- α-cristobalite SiO2 (space group P43212), +6.75% shear strain between [001] and [100]: Vashishta (force field) strain energy per atom 6.010 meV per atom, shearing stress 2.109 GPa
- HfZrCN (space group R3m), +3% biaxial strain in the (0001) plane, other dimensions held: SevenNet-l3i5 (machine-learned potential) strain energy per atom 36.73 meV per atom, direction-averaged in-plane stress σ_ip (positive for tension) 14.82 GPa
- PbSn (space group R-3m), +3% biaxial strain in the (10-10) plane: DFT (LDA) (remark: doubtful) strain energy per atom -1.307 meV per atom
- TiNi2AuZn2 (space group No. 99), under biaxial strain of -1.6% in the (100) plane: DFT (PBE) (remark: doubtful) strain energy per atom 1.761 meV per atom
- MgGeO3 (space group R32), +2.4% biaxial strain in the (0001) plane: SevenNet-l3i5 (machine-learned potential) strain energy per atom 12.96 meV per atom, direction-averaged in-plane stress σ_ip (positive for tension) 8.330 GPa
- rhombohedral BiAlO3, under biaxial strain of -2% in the (0001) plane: DFT (PBE) strain energy per atom 11.38 meV per atom, direction-averaged in-plane stress σ_ip (positive for tension) -8.205 GPa
- Sr3Hf2ZrO9 (space group No. 123), under biaxial strain of -1.5% in the (001) plane: SevenNet-l3i5 (machine-learned potential) strain energy per atom 7.870 meV per atom, direction-averaged in-plane stress σ_ip (positive for tension) -6.031 GPa
- Ta2NbN3 (space group No. 174), under biaxial strain of +2% in the (10-10) plane: DFT (PBE) strain energy per atom 16.70 meV per atom, direction-averaged in-plane stress σ_ip (positive for tension) 11.25 GPa
- Ca2RuO4 (space group No. 64), -1.5% axial strain in the [010] direction: SevenNet-0 (machine-learned potential) strain energy per atom 0.695 meV per atom, uniaxial stress (+ tensile, − compressive) -1.157 GPa
- La2O2Se (space group No. 164), under biaxial strain of -2% in the (0001) plane: DFT (PBE) strain energy per atom 9.136 meV per atom, direction-averaged in-plane stress σ_ip (positive for tension) -3.548 GPa
- PtCoO2 (space group R-3m), +3% uniaxial strain along [0001], other dimensions held: PET-OMat-S (machine-learned potential) strain energy per atom 16.08 meV per atom, uniaxial stress (+ tensile, − compressive) 15.83 GPa
- In2Ga2Se3Te (space group Fmm2), +3.6% shear strain between [010] and [001]: vdW-DF-C09 strain energy per atom 1.395 meV per atom, shearing stress 0.533 GPa
- Ga3Al2Sb5 (space group R3m), +3% uniaxial strain along [11-20]: DFT (PBE) strain energy per atom 5.838 meV per atom, uniaxial stress (+ tensile, − compressive) 2.073 GPa
- ordered Ge0.5Si0.5O2 (space group No. 82), under biaxial strain of -2% in the (001) plane: CHGNet 0.3.0 (machine-learned potential) strain energy per atom 1.400 meV per atom, direction-averaged in-plane stress σ_ip (positive for tension) -0.697 GPa
- Ni3Au (space group No. 166), shear strain of +0.75% between the [1-100] and [11-20] directions: EAM (force field) strain energy per atom 0.099 meV per atom, shearing stress 0.332 GPa
- ordered In0.5Al0.5Sb (space group No. 160), shear strain of +6.75% between the [1-100] and [0001] directions: PBEsol+D3 strain energy per atom 9.469 meV per atom, shearing stress 1.387 GPa
- elpasolite Rb2KInF6, under biaxial strain of +3.6% in the (001) plane: SevenNet-l3i5 (machine-learned potential) strain energy per atom 10.43 meV per atom, direction-averaged in-plane stress σ_ip (positive for tension) 2.085 GPa
- Sn4GeS5Se5 (space group No. 156), under biaxial strain of -1.5% in the (0001) plane: PBE+D3(BJ) strain energy per atom 4.716 meV per atom, direction-averaged in-plane stress σ_ip (positive for tension) -2.115 GPa
- MoCrC2 (space group No. 194), under biaxial strain of +0.5% in the (0001) plane: PET-OMat-S (machine-learned potential) strain energy per atom 0.908 meV per atom, direction-averaged in-plane stress σ_ip (positive for tension) 3.053 GPa
- Cs2BrI (space group P4/mmm), -0.5% biaxial strain in the (001) plane: MACE-MPA-0 (machine-learned potential) strain energy per atom 0.178 meV per atom, direction-averaged in-plane stress σ_ip (positive for tension) -0.126 GPa
- BeGeS3 (space group No. 160), under biaxial strain of -0.8% in the (0001) plane: DFT (LDA) strain energy per atom 1.816 meV per atom, direction-averaged in-plane stress σ_ip (positive for tension) -2.118 GPa
- In2AlN3 (space group No. 36), under biaxial strain of -1.6% in the (100) plane: PET-OMat-S (machine-learned potential) strain energy per atom 5.849 meV per atom, direction-averaged in-plane stress σ_ip (positive for tension) -4.199 GPa
- Hf3S4Se2 (space group P-3m1), +1% biaxial strain in the (0001) plane: SevenNet-0+D3(BJ) (machine-learned potential) strain energy per atom 2.023 meV per atom, direction-averaged in-plane stress σ_ip (positive for tension) 1.445 GPa
- Ti2SiGeN4O2 (space group No. 1), under biaxial strain of +0.5% in the (001) plane: DFT (PBEsol) strain energy per atom 0.213 meV per atom, direction-averaged in-plane stress σ_ip (positive for tension) 0.734 GPa